## SiOCH, modeled as methylated amorphous SiO2 with 2.8 Si-CH3 and 1.4 OH per nm², reaction O-H* + Ru(acac)3 → O-Ru(acac)2* + Hacac (Ru(acac)3 = tris(acetylacetonato)ruthenium) at a full inhibitor layer of (dimethylamino)trimethylsilane (bound by SiMe3(NMe2) + H* → SiC3H9* + C2H7N; 0.7 per nm²), 10 Pa gas pressure, 1.45 nm² cell
transition-state theory on HSE06-D3(BJ)//r2SCAN+rVV10 results
remark: not checked against measurements; an unconfirmed saddle; crowded by its periodic images; one patch of a glass that a learned potential made; the slab may have a lower form; with estimated vibrations
activation energy of the reaction from the adsorbed state, from the local Arrhenius slope at 250 °C: 1.75 eV
log10 k_fwd (k_fwd in s⁻¹, adsorbed reactant) at 250 °C: -6.6

## a-Si3N4 surface bearing 4.3 NH2 groups and 4.3 NH groups per nm², reaction [C4H7O2]* + Mo(CO)6 → [C4H7O2]Mo(CO)5* + CO at a full inhibitor layer of butanoic acid (bound by nPrCOOH + NH2* → C4H7O2* + NH3; 4.3 per nm²), 10 Pa gas pressure, 1.16 nm² cell
transition-state theory on HSE06-D3(BJ)//r2SCAN+rVV10 results
remark: not checked against measurements; its edge-sharing tetrahedra may be unusually reactive; one patch of a glass that a learned potential made; the slab has a lower form; with estimated vibrations
activation energy of the reaction from the adsorbed state, from the local Arrhenius slope at 250 °C: 1.40 eV
log10 k_fwd (k_fwd in s⁻¹, adsorbed reactant) at 250 °C: -1.2
log10 of the reverse rate constant in s⁻¹ at 250 °C: 7.4
log10 of the reaction probability per impingement at T = 250 °C: -13.7